Computed values

At the r2SCAN+rVV10 level, the reaction Si-O + HF → Si-F + H-O of one molecule with one Si-O bond in amorphous SiO2 (at one 1.63 Å bond picked for a low transition state, with the attacked Si bonded to 4 O, and the leaving O to 2 Si at an angle of 125° to the bond, with the molecule beside it, before it reacts) (remark: a learned potential made the glass) shows a Si···O separation of the attacked centre and the leaving atom of 1.63 Å, a Si–F_mol distance at the attacked Si of 2.98 Å, a distance between the F of the molecule and the transferred H of 0.95 Å and a distance between the leaving O and the transferred H of 3.17 Å.
According to ωB97M-V//ωB97X-D3(BJ), the gas-phase dissociative ionization e⁻ + MoMeCl → MoCl + CH3⁺ + 2 e⁻ (remark: not checked against measurements) has a thermochemical threshold E$_{th}$(0 K) of 12.06 eV.
At the r2SCAN+rVV10//rev-vdW-DF2 level, the reaction Rh(acac)(cod)* → Rh(CH3C(O)CHC(CH2)O)(cod)* + H* on Rh(111) precovered with 2.5 CH3 per nm² (1.57 nm² cell, acac: acetylacetonate, cod: 1,5-cyclooctadiene) (remark: the same calculation in rev-vdW-DF2 missed its lab check on clean surfaces' barriers; the layer rearranges into a higher form than its reference, and a lower one may exist; the search may have missed a lower arrangement of the layer; the slab's lower magnetic state isn't used) shows an intrinsic activation energy of the surface step, from the adsorbed reactant of 0.44 eV.
According to HSE06, titanium in an interstitial position ($\mathrm{Ti_{i}}$) in polar orthorhombic hafnium(IV) oxide [#29] (remark: a lower state may be missing; this method missed its lab check on levels) has an E$_{ZPL}$ (hole capture, initial charge +2) of 3.31 eV, a reorganization energy for hole capture by the q = +2 defect of 1.24 eV, an average phonon energy ⟨ħω⟩ for hole trapping at a defect of charge +2 of 62 meV, a classical barrier for nonradiative hole capture in charge state +2 of 0.87 eV, a free-to-bound emission peak (radiative hole capture, initial q = +2) of 2.08 eV and a spectral width of the emission at room temperature (h⁺ capture, initial q = +2) of 0.71 eV.